Simulation summary

compound, symmetry, method, DOS at E_F [per eV per atom]
tetragonal GaLa2Ni3Si4, "P-4m2, No. 115", r²SCAN, 0.38
monoclinic Ag2Ba5Pd, "C2/c, No. 15", r²SCAN, 0.60
orthorhombic Al3La2Si4, "Cmce, No. 64", r²SCAN, 0.31
tetragonal CoCrS2, "P-4m2, No. 115", r2SCAN+rVV10, 0.24